Compound & Space group & Method & Bulk elastic modulus [GPa] \\
\hline
In$_2$AlAsSe$_3$ & Cm & r2SCAN+rVV10 & 38 \\